Calculated properties

rhombohedral ordered Ta0.5Nb0.5C (R-3m, no. 166), substitutional Sc on the Nb site, 1 in every 7 substituted
functional: GGA-PBE
substitution energy: -0.83 eV

monoclinic CGe2Si3 (Cm, no. 8), substitutional N on the C site (site 2 of 2), 1 in every 6 substituted
functional: PET-MAD-S 1.6 (machine-learned potential)
substitution energy: -1.20 eV

WMo3S6Se2 (Pmm2), Br substituting for Se, 1 in 4
functional: r2SCAN+D3(BJ)
substitution energy: 1.11 eV

rhombohedral Al2BInSb4 (R3m, no. 160), substitutional Si on the B site, 1 in every 4 substituted
functional: r2SCAN meta-GGA
substitution energy: -1.21 eV

InGaSe2 (R3m), Sb substituting for Se (next to 3 In), 1 in 14
functional: PBEsol+D3
remark: doubtful: it includes the strain energy of another functional's geometry
substitution energy: 1.82 eV

cubic ordered Mg0.75Zn0.25Te (P-43m, no. 215), substitutional Cl on the Te site, 1 in every 16 substituted
functional: SCAN
remark: doubtful: it includes the strain energy of another functional's geometry
substitution energy: 0.25 eV

tetragonal BKN2Na2 (I4/mmm, no. 139), substitutional Pb on the Na site, 1 in every 10 substituted
functional: r2SCAN meta-GGA
substitution energy: 3.08 eV

rhombohedral HgK4P2 (R-3m, no. 166), substitutional Sr on the K site (10-fold site), 1 in every 16 substituted
functional: GGA-PBEsol
remark: doubtful
substitution energy: -0.36 eV

D022 niobium trialuminide (I4/mmm, no. 139), substitutional vanadium on the Nb site, 1 in every 9 substituted
functional: GGA-PBEsol
substitution energy: 0.68 eV

CuPt-ordered In0.5Ga0.5As (R3m, no. 160), substitutional Pb on the In site, 1 in every 7 substituted
functional: PBE+D3(BJ)
remark: doubtful: it includes the strain energy of another functional's geometry
substitution energy: 1.30 eV

trigonal ordered AlSe0.75S0.25 (P3m1, no. 156), substitutional Cd on the Al site (site 3 of 4), 1 in every 16 substituted
functional: PBE+D3
remark: doubtful: it includes the strain energy of another functional's geometry
substitution energy: 1.38 eV

rhombohedral lithium chloride (R-3m, no. 166), substitutional Cd on the Li site, doped at 1 in 16, biaxially strained by +1% in the (111) plane
functional: WC
remark: doubtful: it includes the strain energy of another functional's geometry
substitution energy: 4.20 eV

tetragonal AlGaIn2N4 (I-4, no. 82), substitutional Si on the Ga site, 1 in every 4 substituted
functional: GGA-PBEsol
remark: doubtful: it includes the strain energy of another functional's geometry
substitution energy: -1.03 eV

NiAs-type CuSn, substitutional Co on the Cu site, 1 in every 16 substituted
functional: GGA-PBE
remark: doubtful: it includes the strain energy of another functional's geometry
substitution energy: 0.22 eV

beta-GaS (P63/mmc), Pb substituting for Ga, under +1% of biaxial strain in the (0001) plane, 1 in 16
functional: PET-OMat-S (machine-learned potential)
remark: doubtful: it includes the strain energy of another functional's geometry
substitution energy: 1.85 eV

tetragonal cesium tetrachloropalladate(II) (P4/mmm, no. 123), substitutional In on the Pd site, 1 in every 4 substituted
functional: MACE-MPA-0 (machine-learned potential)
substitution energy: -0.69 eV

TaNbN2 (Cmc21), Hf substituting for Ta, 1 in 8
functional: GGA-PBEsol
substitution energy: -0.26 eV

tetragonal copper cobalt sulfide (I41/amd, no. 141), substitutional Bi on the Cu site, 1 in every 4 substituted
functional: GGA-PBE
remark: doubtful: it includes the strain energy of another functional's geometry
substitution energy: 1.63 eV

MgCd4O5 (C2/m), Au substituting for Cd (site 2 of 2), 1 in 12
functional: SevenNet-0 (machine-learned potential)
substitution energy: 2.75 eV

monoclinic AlGa4N6Sc (Cm, no. 8), substitutional S on the N site (site 2 of 6), 1 in every 18 substituted
functional: r2SCAN+D3(BJ)
substitution energy: 3.17 eV

ferroelectric lithium niobate (R3c, no. 161), substitutional Na on the Li site, 1 in every 8 substituted
functional: SevenNet-0 (machine-learned potential)
substitution energy: 0.58 eV

WMoSi4 (Imma), Ga substituting for Si (next to 3 Mo, 5 Si and 2 W), 1 in 24
functional: PET-OMat-S (machine-learned potential)
substitution energy: 0.61 eV

orthorhombic CNTa2 (Pmma, no. 51), substitutional O on the N site, 1 in every 8 substituted
functional: GGA-PBE
remark: doubtful: it includes the strain energy of another functional's geometry
substitution energy: -1.16 eV

hexagonal N2S2SiV2 (P-6m2, no. 187), substitutional C on the N site (3-fold site), ε_biaxial = -2.4%, strain plane (0001) in the ordered-cell basis, doping level 1/8
functional: GGA-PBE
substitution energy: 1.38 eV

tetragonal CuHfN2Rb (P-4m2, no. 115), substitutional Zn on the Cu site, 1 in every 6 substituted
functional: GGA-PBE
substitution energy: 0.21 eV

C15 Fe2Hf, substitutional Cu on the Fe site, 1 in every 16 substituted
functional: r2SCAN meta-GGA
remark: doubtful: it includes the strain energy of another functional's geometry
substitution energy: 0.90 eV

WMo3S5Se3 (Cm), Re substituting for Mo (site 1 of 3), 1 in 6
functional: PET-OMat-S+D3(BJ) (machine-learned potential)
substitution energy: 1.20 eV

orthorhombic ordered W0.25Mo0.75C (Imm2, no. 44), substitutional Ti on the W site, 1 in every 4 substituted
functional: GGA-PBEsol
substitution energy: 0.15 eV

rhombohedral ordered Mg0.4Zn0.6Te (R3m, no. 160), substitutional Cl on the Te site (site 4 of 5), 1 in every 20 substituted
functional: r2SCAN meta-GGA
remark: doubtful: it includes the strain energy of another functional's geometry
substitution energy: 0.60 eV

rhombohedral ordered In0.25Ga0.75P (R3m, no. 160), substitutional As on the P site (site 1 of 4), 1 in every 16 substituted
functional: GGA-PBEsol
remark: doubtful
substitution energy: 0.29 eV

rock-salt PbSe (Fm-3m), As substituting for Se, 1 in 16
functional: PET-MAD-S 1.6 (machine-learned potential)
substitution energy: 1.30 eV

marcasite-type ruthenium diantimonide (Pnnm, no. 58), substitutional Co on the Ru site, 1 in every 8 substituted
functional: GGA-PBEsol
substitution energy: 0.33 eV